Calculated properties

## Bi3AsSb4Se6Te6 (Pm)
PBEsol+D3(BJ) results
remark: doubtful: it includes the strain energy of another functional's geometry
ΔE_mix vs. Cm Bi2Sb2Se3Te3 and Cm As2Sb2Se3Te3: 10.32 meV per atom